Calculated properties

A neutral H vacancy in Zr10Fe10Si10H9 (P-4) was studied in DFT (r2SCAN), where its E_f(VX) for the most electronegative element X equals 0.10 eV and its net magnetic moment of the vacancy supercell relative to the pristine supercell equals 0.00 μB.